{"formula": "Zn4Pd2La3Ca", "sg": "C2, No. 5", "xc": "PBEsol", "mean interatomic distance between calcium and its 15 nearest neighbouring atoms [Å]": 3.377, "mean interatomic distance between lanthanum and its 15 nearest neighbouring atoms [Å]": 3.382}
{"formula": "Cd2Pt4Y3Ca", "sg": "C2, No. 5", "xc": "r²SCAN", "mean interatomic distance between calcium and its 15 nearest neighbouring atoms [Å]": 3.354, "mean interatomic distance between yttrium and its 15 nearest neighbouring atoms [Å]": 3.343}